DFT results

HSE gives a P-on-Se substitution (P(Se)) (site 3 of 5) in Cd₆Se₅Te in Pm (site fraction 1/10) (remark: doubtful) a calculated widest gap in the density of states around EF of 1.001 eV, a total magnetization of the cell of 0.000 μ_B and a highest spin moment of any atom of 0.000 μ_B. HSE predicts that CaGaAlS₄ (calcium gallium aluminum sulfide) in C2/c has a calculated widest gap in the density of states around EF of 2.768 eV and a calculated highest occupied to lowest unoccupied eigenvalue gap of 2.768 eV.